DFT results

* monoclinic Zr<sub>3</sub>SnSi<sub>4</sub>S<sub>2</sub>O<sub>14</sub> (Pm, No. 6): PBE enthalpy of mixing ΔH<sub>mix</sub> from the Cm end members Zr<sub>2</sub>Si<sub>2</sub>SO<sub>7</sub> and Sn<sub>2</sub>Si<sub>2</sub>SO<sub>7</sub> -12.60 meV atom⁻¹